DFT results

Ac3Pt4Si2 in C2/m, No. 12 / r²SCAN / electrons per atom (filled shells, Ac 6d): 2.1 / band centre from the Fermi level (filled shells, Ac 6d): -3.00 eV / electrons per atom (filled shells, Ac 5f): 0.4 / band centre from the Fermi level (filled shells, Ac 5f): -2.85 eV / electrons per atom (filled shells, Pt 5d): 8.9 / band centre from the Fermi level (filled shells, Pt 5d): -3.45 eV
TlTeF5 in Pnma, No. 62 / r²SCAN+rVV10 / electrons per atom (filled shells, Te 5p): 1.5 / band centre from the valence band top (filled shells, Te 5p): -4.84 eV / electrons per atom (filled shells, F 2p): 5.6 / band centre from the valence band top (filled shells, F 2p): -3.37 eV
In4Ga5Sn in P4/nmm, No. 129 / r²SCAN / electrons per atom (filled shells, In 5s): 1.2 / band centre from the Fermi level (filled shells, In 5s): -4.97 eV / electrons per atom (filled shells, In 5p): 1.8 / band centre from the Fermi level (filled shells, In 5p): -3.50 eV / electrons per atom (filled shells, Ga 4s): 1.1 / band centre from the Fermi level (filled shells, Ga 4s): -6.18 eV
NiRhGa2 in P4/mmm, No. 123 / r²SCAN / electrons per atom (filled shells, Ga 4p): 2.2 / band centre from the Fermi level (filled shells, Ga 4p): -4.89 eV
TlLaIn2Cl6 in R3, No. 146 / r²SCAN+rVV10 / electrons per atom (filled shells, In 5s): 1.9 / band centre from the valence band top (filled shells, In 5s): -1.96 eV / electrons per atom (filled shells, In 5p): 0.8 / electrons per atom (filled shells, Cl 3p): 5.4 / band centre from the valence band top (filled shells, Cl 3p): -2.59 eV
cubic perovskite CsYbF3 in Pm-3m, No. 221 / r²SCAN / electrons per atom (filled shells, F 2p): 5.6 / band centre from the Fermi level (filled shells, F 2p): -8.35 eV
Mg8NiCu2 in C2/m, No. 12 / r²SCAN / electrons per atom (filled shells, Ni 3d): 9.2 / band centre from the Fermi level (filled shells, Ni 3d): -1.48 eV / electrons per atom (filled shells, Cu 3d): 9.9 / band centre from the Fermi level (filled shells, Cu 3d): -3.22 eV
Sc4Rh2Cu3 in C2/m, No. 12 / r²SCAN / electrons per atom (filled shells, Sc 3d): 1.9 / band centre from the Fermi level (filled shells, Sc 3d): -2.33 eV / electrons per atom (filled shells, Rh 4d): 8.5 / band centre from the Fermi level (filled shells, Rh 4d): -2.87 eV / electrons per atom (filled shells, Cu 3d): 9.7 / band centre from the Fermi level (filled shells, Cu 3d): -3.28 eV